Computed values

unsupported 8-cation-layer HfO2 (011) slab cleaved from the monoclinic P21/c phase, in-plane lattice relaxed, with areas as cut, bare by LDA on r2SCAN+rVV10 geometries (remark: not checked against measurements) => specific surface energy (mean of both faces) 1.81 J m⁻², E − E(bulk monoclinic P21/c) 526.2 meV per cation, magnitude of the vacuum-level step across the film 0.01 eV
a free-standing (100) film of 6 cation layers cut from polar orthorhombic (Pca21) ZrO2, polar axis c, with 4 H2O taken up on each face per 26 Å² cell by LDA on r2SCAN+rVV10 geometries (remark: the same calculation in r2SCAN+rVV10 missed its lab check) => specific surface energy (mean of both faces, relative to the crystal and free H2O at 0 K) -1.78 J m⁻², average adsorption energy E_ads per H2O molecule, referenced to the clean slab (negative if favourable) -1.411 eV